{"formula": "gas-phase dissociative ionization e⁻ + TaCl4(NEtMe) → TaCl3(NEtMe)⁺ + Cl + 2 e⁻", "xc": "ωB97M-V//ωB97X-D3(BJ)", "remark": "not checked against measurements", "thermochemical threshold energy at 0 K [eV]": 10.15}